AgCu5 (Cmmm), (010) surface, d_slab = 10.9 Å by r2SCAN -> theoretical VBM–CBM gap 0.0 eV
AlAs4Ga5N2 (Cm), C on the N site (CN) (site 1 of 2), sublattice concentration 1/6 by HSE06 (remark: doubtful: it includes the strain energy of another functional's geometry) -> energy of substitution 1.7 eV
Al6Co2Ni3Ru (I4mm), neutral Ni monovacancy (VNi) (site 2 of 3), 24-atom cell, chemical potentials of the pure elements by HSE06 (remark: doubtful: it includes the strain energy of another functional's geometry) -> ΔE_f 1.9 eV
CMn2Sc2Si2 (I4/mmm) by r2SCAN -> heat of formation -0.6 eV atom⁻¹
ordered GaP0.25As0.75 (Pm), neutral P monovacancy (VP) (site 1 of 2), 32-atom cell, chemical potentials of the pure elements by PET-OMAD-S (machine-learned potential) -> ΔE_f 3.0 eV
ordered CdS0.6Te0.4 (R3m), (11-20) surface, d_slab = 4.3 Å by r2SCAN -> ionisation energy 5.9 eV
CGaTi3 (Pm-3m), neutral Ga interstitial (Ga_i), cell size N_atoms = 40 by r2SCAN -> largest host-atom relaxation distance 0.362 Å
Ag3Pt (Pm-3m), Bi on the Pt site (BiPt), sublattice concentration 1/8 by r2SCAN -> lattice parameter a 4.084 Å, ⟨d⟩ from the doped site to its 12 NNs 2.978 Å, relative change in volume per atom 2.442 %
Na2UF6 (P321) by PBEsol -> largest local spin magnetic moment μ_spin 1.661 μB
CaMo2O8Pb (I-4) by PBEsol -> directionally averaged hole effective mass (harmonic mean) 1.859 m_0, G_Hill 31.32 GPa, VRH-averaged elastic modulus E 82.81 GPa, highest Γ-point phonon frequency of the simulation cell 855.4 cm^-1, mixing energy relative to CaMoO4 and PbMoO4 in the I41/a structure 8.949 meV atom⁻¹, VRH Poisson's ratio 0.322
wurtzite magnesium telluride, Ge on the Te site (GeTe), sublattice concentration 1/18 by HSE06 (remark: doubtful: the run may have ended in a false, metastable or unconverged electronic or spin state) -> theoretical widest DOS gap near the Fermi level E_F 1.285 eV, theoretical HOMO-LUMO gap 0.000 eV; vs experiment: undoped MgTe (β, wurtzite, P63mc): band gap 3.49 eV (direct)
barite (barium sulfate), (100) surface, d_slab = 13.3 Å by r²SCAN+D3(BJ)-ATM -> surface formation energy 0.8 J m-2